* P21/c monoclinic phase of HfO₂ with Tm dopants at 6.25% of cation sites and charge-neutralizing O vacancies at 1.56% of sites, stress-free, Hf₃₀Tm₂O₆₃ SQS supercell, one configuration: GGA-PBEsol (remark: not checked against measurements) shortest edge length of the pseudo-cubic unit cell 5.115 angstrom, middle pseudocubic lattice parameter 5.190 angstrom, maximum pseudocubic lattice parameter 5.283 angstrom
* 4H-SiC, Ti_Si-S_C associate, 4H polytype, charge +2, on the C site with 4 Si at 1.89 Å and the Si site with 4 C at 1.88 to 1.89 Å, atom: S with 3 Si at 2.19 Å and 1 Ti at 2.46 Å, part of the defect: HSE06 ΔSCF on r2SCAN geometries (remark: such values missed their lab check, which had only other elements) S 2p core-level shift with respect to S_C in the +2 charge state -0.44 eV
* baddeleyite-type HfO₂, Ti_Hf-Ba_Hf associate, charge -1, spin 1/2, about C1 symmetry, nucleus: Hf with 7 O at 2.04 to 2.20 Å, 2.15 Å from the atom with the most spin: HSE (remark: this charge is never the stable one; the isotropic part lacks core polarization) smallest-magnitude principal value of the ¹⁷⁷Hf hyperfine tensor -10.5 MHz, intermediate-magnitude principal value of the ¹⁷⁷Hf hyperfine tensor -10.7 MHz, ¹⁷⁷Hf A-tensor eigenvalue of largest magnitude -12.4 MHz
* monolayer CuLaP₂Se₆ with a CuInP₂S₆-type structure, fixed-lattice uniform reversal, at the transition state: r2SCAN+rVV10 (remark: not checked against measurements) min. Cu-Se bond length (Cu CN 6) 2.44 angstrom, distance from 6-coordinate Cu to its farthest Se neighbor 3.17 angstrom, min. La-Se bond length (La CN 6) 3.02 angstrom, distance from 6-coordinate La to its farthest Se neighbor 3.06 angstrom